Computed values

r2SCAN with HSE06's shift gives amorphous Ge<sub>0.27</sub>As<sub>0.2</sub>Te<sub>0.53</sub> (remark: a learned potential made the glass) a refractive index at 1550 nm of 4.402.